Crystal	Space group	Theory	Remark	Formation energy [eV per atom]
In₃AlP₂Sb₂	No. 6	MACE-MPA-0 (machine-learned potential)	-	-0.21
Ti3Nb2Pd	P4/mmm	BEEF-vdW	-	-0.17
CaAg5Si	P4/mmm	GGA-PBEsol	-	0.00
Li12Bi3Sb	Pm-3m	r²SCAN	-	-0.67
HgPt₃Al₈	No. 221	r²SCAN	-	-0.73
TiRu₃C₂N₂	No. 139	r²SCAN-L	doubtful: it includes the strain energy of another functional's geometry	0.16
TiVGe	No. 139	MACE-MPA-0 (machine-learned potential)	-	-0.57
In₂Al₂NSb₃	No. 115	HSE	-	0.03
Ca₃YAl₈	No. 156	AM05	doubtful: it includes the strain energy of another functional's geometry	-0.34
LiAgPtSn	No. 216	r²SCAN	-	-0.42
Cs₂CaS₂O₈	No. 166	MACE-MPA-0 (machine-learned potential)	-	-2.13
Ba₄Zn₂BiAsSb₂	No. 6	AM05	doubtful: it includes the strain energy of another functional's geometry	-0.79
Mg2YAg3	P4/mmm	PET-MAD-S 1.6 (machine-learned potential)	-	-0.23
Li₃AgBr₃I	No. 8	GGA-PBEsol	-	-1.28
ScCuSnS₃	No. 36	HSE	-	-1.12
Mg₆Ti₂NbPb₃	No. 12	MACE-MPA-0 (machine-learned potential)	-	0.06
V₂SbS	No. 160	GGA-PBEsol	-	-0.41
Ni₂In	No. 227	HSE	-	0.04
La₂HfN	No. 71	r²SCAN+D3(BJ)	-	-0.81
tellurium disulfide	No. 5	RPA@r²SCAN	-	-0.04
Mg₂Sc₂MoWO₈	No. 12	r²SCAN	not the ground state; doubtful: the cells may be in different spin or electronic states, so their differences needn't come from the stated change	-2.77
Hf3TiP4	P3m1	TM	-	-1.33
KInO₂	No. 194	GGA-PBEsol	-	-1.65
Sc₃Se₂S₂	No. 12	MS-PBEl	doubtful: it includes the strain energy of another functional's geometry	-1.87
Mg₃Zn₂O₅	No. 12	MACE-MPA-0 (machine-learned potential)	-	-2.28
Rb2HgSe	Fm-3m	vdW-DF	-	-1.08
ZnInGaSe2STe	P1	optB88-vdW	-	-0.64
SrIn₃	No. 166	DFT-LDA	doubtful: it includes the strain energy of another functional's geometry	-0.31
Al₃Ga₂As₅	No. 44	GGA-PBEsol	-	-0.39
CaScPt₂Zn	No. 119	SevenNet-0 (machine-learned potential)	-	-0.93
Nb₄InC₂P	No. 187	HSE	-	-0.78
ZnHgSeTe	No. 156	r²SCAN	-	-0.41